Compound  Case  Theory  Remark  Quadrupole coupling C_Q of ¹⁷O [MHz]
amorphous-phase InGaZnO<sub>4</sub>  O atom (bonded to 1 In, 1 Ga and 1 Zn; 3.04 Å from the defect) at an O vacancy holding one H (charge +1; as H on metal; the missing O was bonded to 1 In and 3 Zn; nearest metals Zn at 1.8 Å, Zn at 2.0 Å, In at 2.2 Å, Zn at 2.6 Å and Ga at 3.3 Å)  LAK on r2SCAN geometries  such values missed their lab check; a learned potential made the glass  4.29